First-principles data

At the PET-OMat-S (machine-learned potential) level, rhombohedral MgCd₆Te₇ (R3m, No. 160) shows a lowest zone-centre optic mode frequency (negative when imaginary) of 15.79 cm-1, a direction-averaged lattice contribution to the thermal conductivity at 300 K of 4.214 W m⁻¹ K⁻¹, a basal-plane (⊥ c) lattice thermal conductivity at T = 300 K of 4.306 W m⁻¹ K⁻¹, a κ_L along the c axis at 300 K of 4.030 W m⁻¹ K⁻¹ and an average lattice thermal conductivity of the isotopically pure crystal at 300 K of 4.275 W m⁻¹ K⁻¹.

According to GGA-PBEsol, cubic In₂Cu₆N (Fm3̄m, No. 225) has a lowest zone-centre optic mode frequency (negative when imaginary) of 54.41 cm-1.

According to EAM (force field), hexagonal Ag₃CuTi₂ (P6̄m2, No. 187) (-0.75% biaxial strain in the (11-20) plane) has a lowest zone-centre optic mode frequency (negative when imaginary) of -39.72 cm-1.

According to MACE-MPA-0 (machine-learned potential), orthorhombic OsMn₂Si (Pmmm, No. 47) (-1.2% biaxial strain in the (100) plane) has a lowest zone-centre optic mode frequency (negative when imaginary) of 50.70 cm-1.

At the rVV10 level, triclinic SbAs₃O₄F₄ (P1, No. 1) shows a lowest zone-centre optic mode frequency (negative when imaginary) of 47.17 cm-1.

According to HSE, hexagonal Ni₂Y₂Te (P6̄m2, No. 187) (-2% biaxial strain in the (0001) plane) has a lowest zone-centre optic mode frequency (negative when imaginary) of -42.81 cm-1.

According to r²SCAN, Mg2GeO4 (Imma) has a lowest zone-centre optic mode frequency (negative when imaginary) of 151.8 cm-1, a direction-averaged lattice contribution to the thermal conductivity at 300 K of 21.71 W m⁻¹ K⁻¹ and an average lattice thermal conductivity of the isotopically pure crystal at 300 K of 22.25 W m⁻¹ K⁻¹.

At the GGA-PBEsol level, tetragonal ZnBaSiGe₂ (I4mm, No. 107) shows a lowest zone-centre optic mode frequency (negative when imaginary) of 98.74 cm-1, a phonon-induced electrical resistivity parallel to the basal plane at 300 K of 10.37 μΩ-cm, a phonon-limited resistivity along the c axis at 300 K of 91.47 μΩ-cm, an EPC constant λ of 0.467 and a 300 K electron mean free path of 9.845 nm.